1. ZrTaHf₂ in Fm3̄m: MACE-MPA-0 (machine-learned potential) elastic constant C11 67.86 GPa, elastic constant C12 116.2 GPa, elastic constant C44 40.07 GPa
2. LaSbS₂F₂ in Pmn2₁: PBEsol computed smallest direct gap 1.805 eV
3. BaSr₂NiS₂O₂ in P1: vdW-DF-cx (remark: doubtful: the gap is so narrow that the bands may be crossed or inverted) computed band gap 0.1 eV
4. Ca2MgNP in P4/mmm: r2SCAN formation energy -1.1 eV/atom